Computed values

Within SevenNet-0 (machine-learned potential), NbMo in Amm2, no. 38 is found to have a heat of formation of -0.17 eV per atom.

Within r²SCAN+rVV10, Pb2Be4S3Se3 in P3m1, no. 156 (remark: doubtful: it includes the strain energy of another functional's geometry) is found to have a heat of formation of -0.74 eV per atom.

Within MS2, TiNb2Si2 in P4/mbm, no. 127 is found to have a heat of formation of -0.72 eV per atom.

Within rev-vdW-DF2, Sn3Se4Te2 in P-3m1, no. 164 is found to have a heat of formation of -0.24 eV per atom.

RbKAg2Te2 in P-3m1, no. 164 was studied in WC, where its heat of formation equals -0.60 eV per atom.

Within OFR2, Cd2HgZnSe4 in Pmm2, no. 25 is found to have a heat of formation of -0.56 eV per atom.

Within PBEsol+D3(BJ), Lu2Sn2O7 (lutetium stannate) in C2/m, no. 12 is found to have a heat of formation of -2.54 eV per atom.

Within r²SCAN+rVV10, La2NiZnSi2 in Pmm2, no. 25 is found to have a heat of formation of -0.73 eV per atom.